Formula & Symmetry & Method & Remark & Highest phonon wavenumber at q = 0 (without LO–TO splitting) [cm^-1] \\
\hline
Ti$_{2}$GaN & R3m, #160 & PET-OMAD-S (machine-learned potential) & without LO-TO splitting & 611 \\
SiCl$_{3}$ & R$\bar{3}$, #148 & LDA & without LO-TO splitting & 626 \\
ordered CdS$_{0.5}$Se$_{0.25}$Te$_{0.25}$ & R3m, #160 & BEEF-vdW & without LO-TO splitting & 268 \\
Cu2ThBr6 & P-31m & rVV10 & without LO-TO splitting & 179 \\